Relaxed structures from a DFT study of Sc on Al's site at the threading edge (a-type) dislocation in AlN (P63mc)

They can include metastable forms and reference structures, such as a clean host or a free molecule. Learned potentials proposed many of the starting structures, and made any amorphous part.

The defect in the perfect supercell (Al335N336Sc), relaxed in r2SCAN:
672
Lattice="17.088 -18.8346 0 20.1949 18.8346 0 0 0 9.9566" pbc="T T T"
N 15.534 -14.343 1.888
N 18.642 -14.343 1.888
N 21.753 -14.347 1.883
N 10.871 -11.658 1.884
N 13.975 -11.652 1.885
N 17.088 -11.653 1.882
N 20.201 -11.652 1.885
N 23.305 -11.657 1.884
N 9.319 -8.968 1.884
N 12.425 -8.965 1.884
N 15.533 -8.965 1.884
N 18.643 -8.965 1.884
N 21.752 -8.964 1.884
N 24.857 -8.967 1.884
N 7.767 -6.279 1.884
N 10.873 -6.277 1.884
N 13.98 -6.276 1.884
N 17.088 -6.275 1.884
N 20.196 -6.275 1.884
N 23.303 -6.276 1.884
N 26.409 -6.278 1.884
N 29.515 -6.28 1.884
N 6.216 -3.59 1.884
N 9.322 -3.587 1.884
N 12.428 -3.586 1.884
N 15.535 -3.586 1.884
N 18.642 -3.586 1.884
N 21.748 -3.586 1.884
N 24.855 -3.587 1.884
N 27.96 -3.588 1.884
N 31.066 -3.591 1.884
N 1.559 -0.901 1.888
N 4.665 -0.9 1.882
N 7.771 -0.897 1.884
N 10.876 -0.896 1.884
N 13.982 -0.896 1.884
N 17.088 -0.896 1.884
N 20.195 -0.896 1.884
N 23.301 -0.896 1.884
N 26.406 -0.897 1.884
N 29.511 -0.898 1.884
N 32.617 -0.9 1.882
N 35.724 -0.901 1.888
N 3.113 1.791 1.888
N 6.223 1.796 1.885
N 9.326 1.795 1.884
N 12.431 1.794 1.884
N 15.536 1.794 1.884
N 18.642 1.794 1.884
N 21.747 1.794 1.884
N 24.852 1.794 1.884
N 27.957 1.794 1.884
N 31.06 1.795 1.885
N 34.169 1.791 1.888
N 7.771 4.486 1.884
N 10.877 4.485 1.884
N 13.982 4.484 1.884
N 17.088 4.484 1.884
N 20.194 4.484 1.884
N 23.3 4.484 1.884
N 26.406 4.485 1.884
N 29.512 4.486 1.884
N 32.618 4.487 1.883
N 9.323 7.176 1.884
N 12.429 7.174 1.884
N 15.535 7.174 1.884
N 18.641 7.173 1.884
N 21.748 7.174 1.884
N 24.854 7.174 1.884
N 27.96 7.175 1.884
N 10.875 9.865 1.884
N 13.981 9.863 1.884
N 17.088 9.863 1.884
N 20.194 9.863 1.884
N 23.301 9.863 1.884
N 26.408 9.864 1.884
N 15.533 12.551 1.884
N 18.641 12.552 1.884
N 21.748 12.552 1.884
N 24.856 12.552 1.884
N 17.085 15.238 1.885
N 20.195 15.242 1.883
N 23.304 15.239 1.885
N 17.088 -17.041 1.993
Al 13.978 -15.245 2.469
Al 17.088 -15.233 2.503
Al 20.198 -15.245 2.47
Al 12.424 -12.554 2.473
Al 21.752 -12.554 2.473
Al 15.532 -12.546 2.473
Al 18.644 -12.546 2.473
Al 10.873 -9.864 2.473
Al 13.979 -9.859 2.474
Al 17.088 -9.86 2.473
Al 20.198 -9.859 2.474
Al 23.304 -9.863 2.473
Al 26.41 -9.865 2.473
Al 9.321 -7.175 2.473
Al 12.427 -7.172 2.474
Al 15.534 -7.171 2.473
Al 18.642 -7.171 2.473
Al 21.75 -7.171 2.473
Al 24.856 -7.174 2.473
Al 27.961 -7.176 2.473
Al 4.664 -4.49 2.474
Al 7.769 -4.486 2.473
Al 10.875 -4.483 2.473
Al 13.981 -4.482 2.473
Al 17.088 -4.482 2.473
Al 20.195 -4.482 2.473
Al 23.302 -4.483 2.473
Al 26.407 -4.484 2.473
Al 29.513 -4.486 2.473
Al 3.114 -1.801 2.473
Al 6.218 -1.796 2.473
Al 9.324 -1.794 2.473
Al 12.429 -1.793 2.473
Al 15.535 -1.793 2.473
Al 18.642 -1.793 2.473
Al 21.748 -1.793 2.473
Al 24.853 -1.793 2.473
Al 27.959 -1.795 2.473
Al 31.064 -1.797 2.473
Al 34.168 -1.801 2.473
Al 1.565 0.89 2.503
Al 4.67 0.894 2.473
Al 7.774 0.896 2.474
Al 10.878 0.897 2.474
Al 13.983 0.897 2.473
Al 17.089 0.897 2.473
Al 20.194 0.897 2.473
Al 23.3 0.897 2.473
Al 26.405 0.897 2.474
Al 29.509 0.896 2.474
Al 32.612 0.894 2.473
Al 35.717 0.89 2.503
Al 6.218 3.589 2.473
Al 9.324 3.588 2.473
Al 12.429 3.588 2.473
Al 15.535 3.587 2.473
Al 18.641 3.587 2.473
Al 21.747 3.587 2.473
Al 24.853 3.588 2.473
Al 27.959 3.588 2.473
Al 31.065 3.589 2.473
Al 7.77 6.28 2.473
Al 10.875 6.278 2.473
Al 13.982 6.277 2.473
Al 17.088 6.277 2.473
Al 20.194 6.277 2.473
Al 23.301 6.277 2.473
Al 26.407 6.278 2.473
Al 29.513 6.279 2.473
Al 12.427 8.968 2.473
Al 15.534 8.967 2.473
Al 18.641 8.967 2.473
Al 21.748 8.967 2.473
Al 24.855 8.967 2.473
Al 27.962 8.968 2.473
Al 13.979 11.656 2.474
Al 17.087 11.656 2.473
Al 20.195 11.656 2.473
Al 23.302 11.656 2.473
Al 26.41 11.657 2.474
Al 15.53 14.344 2.474
Al 18.641 14.346 2.473
Al 21.749 14.346 2.473
Al 20.195 17.037 2.47
N 13.976 -15.244 4.368
N 17.088 -15.236 4.404
N 20.2 -15.244 4.368
N 12.425 -12.554 4.373
N 21.751 -12.554 4.373
N 15.532 -12.547 4.371
N 18.644 -12.547 4.371
N 10.873 -9.864 4.373
N 13.979 -9.86 4.373
N 17.088 -9.861 4.373
N 20.197 -9.86 4.373
N 23.303 -9.864 4.373
N 26.409 -9.866 4.373
N 9.321 -7.175 4.373
N 12.427 -7.172 4.373
N 15.535 -7.172 4.373
N 18.642 -7.171 4.373
N 21.749 -7.172 4.373
N 24.855 -7.174 4.373
N 27.961 -7.176 4.373
N 4.664 -4.489 4.373
N 7.769 -4.486 4.373
N 10.875 -4.483 4.373
N 13.982 -4.482 4.373
N 17.088 -4.482 4.373
N 20.195 -4.482 4.373
N 23.301 -4.483 4.373
N 26.407 -4.485 4.373
N 29.513 -4.486 4.373
N 3.114 -1.8 4.371
N 6.218 -1.796 4.373
N 9.324 -1.794 4.373
N 12.429 -1.793 4.373
N 15.535 -1.793 4.373
N 18.642 -1.793 4.373
N 21.748 -1.793 4.373
N 24.853 -1.794 4.373
N 27.959 -1.795 4.373
N 31.065 -1.796 4.373
N 34.169 -1.801 4.371
N 1.563 0.891 4.404
N 4.669 0.894 4.371
N 7.773 0.896 4.373
N 10.878 0.897 4.373
N 13.983 0.897 4.373
N 17.089 0.897 4.373
N 20.194 0.897 4.373
N 23.3 0.897 4.373
N 26.405 0.896 4.373
N 29.509 0.896 4.373
N 32.613 0.894 4.371
N 35.72 0.891 4.404
N 6.217 3.589 4.373
N 9.323 3.588 4.373
N 12.429 3.588 4.373
N 15.535 3.587 4.373
N 18.641 3.587 4.373
N 21.747 3.587 4.373
N 24.853 3.587 4.373
N 27.959 3.588 4.373
N 31.066 3.588 4.373
N 7.769 6.279 4.373
N 10.875 6.278 4.373
N 13.981 6.278 4.373
N 17.088 6.277 4.373
N 20.195 6.277 4.373
N 23.301 6.277 4.373
N 26.407 6.278 4.373
N 29.514 6.279 4.373
N 12.427 8.968 4.373
N 15.534 8.967 4.373
N 18.641 8.967 4.373
N 21.748 8.967 4.373
N 24.855 8.967 4.373
N 27.962 8.968 4.373
N 13.979 11.657 4.373
N 17.087 11.657 4.373
N 20.195 11.657 4.373
N 23.302 11.657 4.373
N 26.41 11.657 4.373
N 15.53 14.345 4.373
N 18.64 14.346 4.373
N 21.749 14.346 4.373
N 20.195 17.035 4.368
Al 17.088 -17.041 4.977
Al 15.524 -14.339 4.961
Al 18.652 -14.339 4.961
Al 21.752 -14.348 4.962
Al 10.872 -11.658 4.962
Al 13.977 -11.653 4.961
Al 17.088 -11.654 4.962
Al 20.199 -11.653 4.961
Al 23.304 -11.657 4.962
Al 9.32 -8.968 4.962
Al 12.426 -8.965 4.962
Al 15.534 -8.965 4.962
Al 18.642 -8.965 4.962
Al 21.751 -8.965 4.962
Al 24.856 -8.968 4.962
Al 7.768 -6.279 4.962
Al 10.874 -6.277 4.962
Al 13.981 -6.276 4.962
Al 17.088 -6.275 4.962
Al 20.195 -6.276 4.962
Al 23.303 -6.276 4.962
Al 26.408 -6.278 4.962
Al 29.514 -6.28 4.962
Al 6.216 -3.59 4.962
Al 9.322 -3.587 4.962
Al 12.428 -3.586 4.962
Al 15.535 -3.586 4.962
Al 18.642 -3.586 4.962
Al 21.748 -3.586 4.962
Al 24.855 -3.587 4.962
Al 27.96 -3.588 4.962
Al 31.066 -3.59 4.962
Al 1.557 -0.912 4.962
Al 4.664 -0.899 4.963
Al 7.771 -0.897 4.962
Al 10.876 -0.897 4.962
Al 13.982 -0.896 4.962
Al 17.088 -0.896 4.962
Al 20.194 -0.896 4.962
Al 23.301 -0.896 4.962
Al 26.406 -0.897 4.962
Al 29.512 -0.898 4.962
Al 32.618 -0.9 4.962
Al 35.725 -0.912 4.962
Al 3.122 1.798 4.962
Al 6.221 1.794 4.961
Al 9.325 1.794 4.962
Al 12.43 1.794 4.962
Al 15.536 1.794 4.962
Al 18.641 1.794 4.962
Al 21.747 1.794 4.962
Al 24.853 1.794 4.962
Al 27.957 1.794 4.962
Al 31.062 1.794 4.961
Al 34.161 1.797 4.961
Al 7.77 4.486 4.962
Al 10.876 4.485 4.962
Al 13.982 4.484 4.962
Al 17.088 4.484 4.962
Al 20.194 4.484 4.962
Al 23.3 4.484 4.962
Al 26.406 4.484 4.962
Al 29.512 4.485 4.962
Al 32.618 4.487 4.962
Al 9.322 7.176 4.962
Al 12.428 7.174 4.962
Al 15.535 7.174 4.962
Al 18.641 7.174 4.962
Al 21.748 7.174 4.962
Al 24.854 7.174 4.962
Al 27.961 7.175 4.962
Al 10.874 9.865 4.962
Al 13.98 9.864 4.962
Al 17.087 9.863 4.962
Al 20.194 9.863 4.962
Al 23.302 9.864 4.962
Al 26.409 9.864 4.962
Al 15.533 12.552 4.962
Al 18.641 12.553 4.962
Al 21.748 12.553 4.962
Al 24.857 12.552 4.962
Al 17.084 15.24 4.961
Al 20.195 15.242 4.962
Al 23.305 15.241 4.961
N 17.088 -17.041 6.917
N 15.517 -14.335 6.853
N 18.659 -14.335 6.853
N 21.755 -14.346 6.863
N 10.87 -11.657 6.862
N 13.974 -11.651 6.86
N 17.088 -11.655 6.863
N 20.202 -11.65 6.86
N 23.306 -11.656 6.862
N 9.319 -8.968 6.862
N 12.424 -8.964 6.861
N 15.533 -8.965 6.862
N 18.643 -8.964 6.862
N 21.752 -8.964 6.861
N 24.857 -8.967 6.862
N 7.767 -6.279 6.862
N 10.873 -6.276 6.862
N 13.981 -6.276 6.862
N 17.088 -6.275 6.862
N 20.196 -6.275 6.862
N 23.303 -6.276 6.862
N 26.409 -6.278 6.862
N 29.515 -6.28 6.862
N 6.216 -3.59 6.862
N 9.322 -3.587 6.862
N 12.428 -3.586 6.862
N 15.535 -3.586 6.862
N 18.642 -3.586 6.862
N 21.748 -3.586 6.862
N 24.855 -3.587 6.862
N 27.96 -3.588 6.862
N 31.066 -3.591 6.862
N 1.558 -0.92 6.853
N 4.664 -0.899 6.863
N 7.771 -0.897 6.862
N 10.877 -0.896 6.862
N 13.982 -0.896 6.862
N 17.088 -0.896 6.862
N 20.195 -0.896 6.862
N 23.301 -0.896 6.862
N 26.406 -0.897 6.862
N 29.511 -0.898 6.862
N 32.618 -0.899 6.863
N 35.725 -0.92 6.853
N 3.129 1.801 6.853
N 6.225 1.795 6.86
N 9.327 1.795 6.861
N 12.431 1.794 6.862
N 15.536 1.794 6.862
N 18.641 1.794 6.862
N 21.747 1.794 6.862
N 24.852 1.794 6.862
N 27.956 1.794 6.861
N 31.058 1.795 6.86
N 34.154 1.801 6.853
N 7.772 4.486 6.862
N 10.877 4.485 6.862
N 13.983 4.484 6.862
N 17.088 4.484 6.862
N 20.194 4.484 6.862
N 23.3 4.484 6.862
N 26.406 4.484 6.862
N 29.511 4.486 6.862
N 32.616 4.488 6.863
N 9.323 7.176 6.862
N 12.429 7.174 6.862
N 15.535 7.174 6.862
N 18.641 7.173 6.862
N 21.747 7.173 6.862
N 24.854 7.174 6.862
N 27.96 7.175 6.862
N 10.875 9.865 6.862
N 13.981 9.863 6.862
N 17.087 9.863 6.862
N 20.195 9.863 6.862
N 23.301 9.863 6.862
N 26.408 9.864 6.862
N 15.532 12.55 6.861
N 18.64 12.551 6.862
N 21.748 12.551 6.862
N 24.857 12.551 6.861
N 17.083 15.237 6.86
N 20.194 15.239 6.863
N 23.306 15.237 6.86
Al 17.088 -15.201 7.425
Al 1.593 0.874 7.426
Al 35.69 0.874 7.425
Al 13.975 -15.244 7.452
Al 20.201 -15.243 7.452
Al 12.424 -12.552 7.451
Al 21.752 -12.552 7.451
Al 15.528 -12.543 7.452
Al 18.648 -12.543 7.452
Al 10.873 -9.863 7.451
Al 13.978 -9.858 7.451
Al 17.088 -9.859 7.451
Al 20.198 -9.858 7.451
Al 23.304 -9.863 7.451
Al 26.41 -9.865 7.451
Al 9.321 -7.175 7.451
Al 12.427 -7.171 7.451
Al 15.534 -7.171 7.451
Al 18.642 -7.171 7.451
Al 21.75 -7.171 7.451
Al 24.856 -7.174 7.451
Al 27.961 -7.176 7.451
Al 4.664 -4.491 7.451
Al 7.769 -4.486 7.451
Al 10.875 -4.483 7.451
Al 13.982 -4.482 7.452
Al 17.088 -4.482 7.451
Al 20.195 -4.482 7.451
Al 23.302 -4.483 7.451
Al 26.407 -4.484 7.451
Al 29.513 -4.487 7.451
Al 3.115 -1.806 7.452
Al 6.219 -1.797 7.451
Al 9.324 -1.794 7.452
Al 12.429 -1.793 7.452
Al 15.535 -1.793 7.452
Al 18.642 -1.793 7.451
Al 21.748 -1.793 7.451
Al 24.853 -1.793 7.451
Al 27.959 -1.795 7.451
Al 31.063 -1.797 7.451
Al 34.168 -1.807 7.452
Al 4.675 0.896 7.452
Al 7.775 0.897 7.451
Al 10.878 0.897 7.451
Al 13.983 0.897 7.452
Al 17.089 0.897 7.452
Al 20.194 0.897 7.452
Al 23.3 0.897 7.452
Al 26.404 0.897 7.451
Al 29.507 0.896 7.451
Al 32.607 0.896 7.452
Al 6.219 3.589 7.451
Al 9.324 3.588 7.451
Al 12.43 3.588 7.452
Al 15.535 3.587 7.452
Al 18.641 3.587 7.452
Al 21.747 3.587 7.452
Al 24.853 3.587 7.451
Al 27.958 3.588 7.451
Al 31.063 3.588 7.451
Al 7.77 6.28 7.451
Al 10.876 6.278 7.451
Al 13.982 6.277 7.452
Al 17.088 6.277 7.452
Al 20.194 6.277 7.451
Al 23.301 6.277 7.451
Al 26.407 6.278 7.451
Al 29.513 6.279 7.451
Al 12.427 8.967 7.451
Al 15.534 8.967 7.451
Al 18.641 8.967 7.451
Al 21.748 8.967 7.451
Al 24.855 8.967 7.451
Al 27.962 8.968 7.451
Al 13.979 11.656 7.451
Al 17.087 11.656 7.451
Al 20.194 11.656 7.451
Al 23.303 11.656 7.451
Al 26.41 11.656 7.451
Al 15.53 14.343 7.451
Al 18.639 14.344 7.451
Al 21.75 14.345 7.451
Al 20.195 17.034 7.452
N 17.088 -15.081 9.302
N 1.696 0.814 9.302
N 35.586 0.814 9.302
N 13.979 -15.246 9.356
N 20.197 -15.246 9.356
N 12.423 -12.552 9.351
N 21.753 -12.551 9.351
N 15.518 -12.518 9.351
N 18.658 -12.518 9.351
N 10.872 -9.863 9.351
N 13.975 -9.851 9.351
N 17.088 -9.852 9.35
N 20.201 -9.851 9.351
N 23.304 -9.862 9.351
N 26.409 -9.865 9.351
N 9.322 -7.175 9.351
N 12.426 -7.169 9.351
N 15.534 -7.169 9.351
N 18.642 -7.169 9.351
N 21.751 -7.169 9.351
N 24.855 -7.174 9.351
N 27.961 -7.177 9.351
N 4.669 -4.497 9.351
N 7.771 -4.487 9.351
N 10.876 -4.483 9.351
N 13.982 -4.482 9.351
N 17.088 -4.481 9.351
N 20.195 -4.481 9.351
N 23.301 -4.482 9.351
N 26.406 -4.485 9.351
N 29.511 -4.488 9.351
N 3.131 -1.827 9.351
N 6.225 -1.8 9.351
N 9.326 -1.795 9.351
N 12.43 -1.793 9.351
N 15.536 -1.792 9.351
N 18.641 -1.792 9.351
N 21.747 -1.793 9.351
N 24.853 -1.793 9.351
N 27.956 -1.796 9.351
N 31.057 -1.8 9.35
N 34.151 -1.828 9.351
N 4.702 0.892 9.352
N 7.783 0.896 9.351
N 10.881 0.897 9.351
N 13.984 0.897 9.351
N 17.089 0.897 9.351
N 20.194 0.897 9.351
N 23.299 0.897 9.351
N 26.402 0.896 9.351
N 29.499 0.895 9.351
N 32.581 0.892 9.351
N 6.22 3.59 9.351
N 9.325 3.588 9.351
N 12.43 3.588 9.351
N 15.535 3.587 9.351
N 18.641 3.587 9.351
N 21.747 3.587 9.351
N 24.853 3.587 9.351
N 27.958 3.588 9.351
N 31.062 3.589 9.351
N 7.771 6.28 9.351
N 10.876 6.278 9.351
N 13.982 6.277 9.351
N 17.088 6.277 9.351
N 20.194 6.277 9.351
N 23.301 6.277 9.351
N 26.407 6.278 9.351
N 29.512 6.279 9.351
N 12.427 8.967 9.351
N 15.534 8.967 9.351
N 18.641 8.966 9.351
N 21.748 8.966 9.351
N 24.855 8.967 9.351
N 27.962 8.968 9.351
N 13.977 11.654 9.351
N 17.086 11.655 9.351
N 20.195 11.655 9.351
N 23.303 11.655 9.351
N 26.412 11.655 9.351
N 15.525 14.337 9.351
N 18.639 14.343 9.351
N 21.75 14.343 9.351
N 20.195 17.038 9.356
Sc 17.088 -17.041 9.874
Al 15.519 -14.303 9.94
Al 18.657 -14.303 9.94
Al 21.755 -14.346 9.94
Al 10.869 -11.657 9.941
Al 23.307 -11.656 9.941
Al 13.968 -11.64 9.942
Al 17.088 -11.645 9.938
Al 20.208 -11.64 9.942
Al 9.319 -8.968 9.941
Al 12.423 -8.961 9.941
Al 15.533 -8.961 9.94
Al 18.644 -8.961 9.94
Al 21.754 -8.961 9.941
Al 24.857 -8.967 9.941
Al 7.768 -6.28 9.941
Al 10.873 -6.276 9.941
Al 13.98 -6.275 9.94
Al 17.088 -6.274 9.94
Al 20.196 -6.274 9.94
Al 23.303 -6.275 9.941
Al 26.408 -6.278 9.941
Al 29.514 -6.281 9.94
Al 6.218 -3.593 9.94
Al 9.323 -3.588 9.94
Al 12.429 -3.586 9.94
Al 15.535 -3.586 9.941
Al 18.642 -3.586 9.94
Al 21.748 -3.586 9.94
Al 24.854 -3.586 9.941
Al 27.959 -3.589 9.94
Al 31.064 -3.593 9.94
Al 1.586 -0.934 9.94
Al 4.673 -0.904 9.938
Al 7.774 -0.898 9.94
Al 10.878 -0.897 9.941
Al 13.983 -0.896 9.941
Al 17.089 -0.896 9.941
Al 20.194 -0.896 9.941
Al 23.3 -0.896 9.941
Al 26.405 -0.897 9.94
Al 29.508 -0.899 9.94
Al 32.61 -0.904 9.938
Al 35.697 -0.934 9.94
Al 3.155 1.784 9.94
Al 6.237 1.796 9.942
Al 9.331 1.795 9.941
Al 12.432 1.794 9.941
Al 15.536 1.794 9.941
Al 18.641 1.794 9.941
Al 21.747 1.794 9.941
Al 24.851 1.794 9.941
Al 27.952 1.794 9.941
Al 31.046 1.795 9.942
Al 34.127 1.784 9.94
Al 7.772 4.487 9.941
Al 10.877 4.485 9.941
Al 13.983 4.484 9.941
Al 17.088 4.484 9.941
Al 20.194 4.484 9.941
Al 23.3 4.484 9.941
Al 26.405 4.485 9.941
Al 29.51 4.486 9.941
Al 32.616 4.488 9.94
Al 9.323 7.176 9.941
Al 12.428 7.174 9.941
Al 15.535 7.174 9.941
Al 18.641 7.173 9.941
Al 21.748 7.173 9.941
Al 24.854 7.174 9.941
Al 27.96 7.175 9.941
Al 10.874 9.865 9.941
Al 13.98 9.862 9.941
Al 17.087 9.862 9.941
Al 20.194 9.862 9.941
Al 23.301 9.862 9.941
Al 26.409 9.863 9.941
Al 15.53 12.547 9.941
Al 24.859 12.548 9.941
Al 18.641 12.55 9.941
Al 21.748 12.55 9.941
Al 17.077 15.226 9.942
Al 20.194 15.239 9.94
Al 23.312 15.226 9.942
